DFT results

- CaMgSc4O8 (space group R3m, No. 160), neutral O vacancy (VO) (next to 1 Ca, 1 Mg and 2 Sc), vs. pure elements, 28 atoms/cell: MACE-MPA-0 (machine-learned potential) formation energy E_f 6.79 eV